Q: What does PBEsol ΔSCF on r2SCAN+rVV10 geometries give for a surface Hf atom (bonded to 6 O, and to Cl of the adsorbate; 3.0 Å below the adsorbate-free surface's top heavy atom) beside intact adsorbed AlMeCl2 on amorphous HfO$_2$ surface at a coverage of 6.7 OH per nm² (areal coverage of 0.84 per square nanometer) (remark: its lab check passed, but had no case like this; one small patch, and a learned potential made the glass; partly dissociated, with a bond stretched by over 18%; less sure for a transition metal in a compound)?
A: The Hf 4f7/2 core-level shift with respect to the substrate line is 0.44 eV.